| formula | symmetry | method | formation energy [eV/atom] |
|---|---|---|---|
| tetragonal Sn₃Mo | P4₂/mnm, tetragonal | DFT (PBEsol) | 0.0 |
| rhombohedral GeAs | R-3, rhombohedral | r2SCAN meta-GGA | 0.0 |